First-principles data

compound  system  theory  remark  binding energy to the surface (negative if bound) [eV]
trimethyl(pyrrolidino)silane adsorbed on dried amorphous SiO2, with strained, exposed Si and 1.4 free OH per nm²  molecularly adsorbed at 0.69 per nm²  rev-vdW-DF2//r2SCAN+rVV10  the same calculation in r2SCAN+rVV10 missed its lab check; one small patch, and a learned potential made the glass; the surface is metastable, as it has a lower form  -1.75